First-principles data

F-terminated Si(110) with one F per top-layer Si atom, etch step (*Si)SiF3 + F(g) → *Si• + SiF4(g) (F• breaking the last Si-Si back bond; once the site has reacted with 2 F2), 1.25 nm² supercell
functional: r2SCAN+rVV10
remark: not checked against measurements
E_rxn, isolated reactants to isolated products: -5.24 eV
energy of reaction from the isolated reactants to the adsorbed products, without desorption: -5.61 eV
product desorption energy: 0.37 eV

bare ruthenium(0001), reaction [C5H14NSi]* + AlMe3 → Me* + [C5H14NSi]AlMe2* (AlMe3 = trimethylaluminium) at a full inhibitor layer of (dimethylamino)trimethylsilane (bound by SiMe3(NMe2) → SiC5H14N* + ½ H2; 1.9 per nm²), surface cell area 1.57 nm²
functional: r2SCAN+rVV10
remark: not checked against measurements; other bonds change too
energy change of reaction from isolated reactants to adsorbed products: -0.94 eV

splitting of chemisorbed CH2NH into adsorbed CH2N and a hydrogen adatom on Si-terminated WSi2(112) with the tetragonal structure
functional: rev-vdW-DF2
remark: not checked against measurements
ΔE_rxn (species adsorbed separately): -0.29 eV

decomposition of surface-bound SiO to O* and Si* on Si-terminated Mo5Si3 (110)
functional: rev-vdW-DF2
remark: not checked against measurements
ΔE_rxn (species adsorbed separately): -0.19 eV

amorphous Si3N4 with 4.3 NH2 and 4.3 NH per nm², reaction N-H* + Si(nPr)(OMe)3 → N-Si(nPr)(OMe)2* + MeOH (Si(nPr)(OMe)3 = trimethoxy(propyl)silane), 1.16 nm² cell
functional: optB88-vdW//r2SCAN+rVV10
remark: not checked against measurements; its edge-sharing tetrahedra may be unusually reactive; one patch of a glass that a learned potential made; the slab has a lower form
energy change of reaction from isolated reactants to adsorbed products: -0.83 eV
ΔE, separated reactants → separated products: -0.25 eV
desorption energy of the gaseous by-product: 0.59 eV

dissociation of adsorbed RhF4 into adsorbed RhF3 and F on Rh(111)
functional: optB88-vdW//rev-vdW-DF2
remark: this method puts whole depositions too far uphill
ΔE_rxn (species adsorbed separately): 0.23 eV

reaction Al(CH3)2Cl* + RuCl2(CO)3* → Al(CH3)2Cl2* + RuCl(CO)3* on the Al-terminated RuAl(100) surface
functional: rev-vdW-DF2
remark: this method puts whole depositions too far uphill
ΔE_rxn (species adsorbed separately): -0.64 eV

*Al(N(CH3)2)3 + *RhCl(PF3)2 → *Al(N(CH3)2)3Cl + *Rh(PF3)2 step over the Al–Rh-terminated RhAl (110) facet
functional: r2SCAN+rVV10//rev-vdW-DF2
remark: this method puts whole depositions too far uphill
ΔE_rxn (species adsorbed separately): -0.79 eV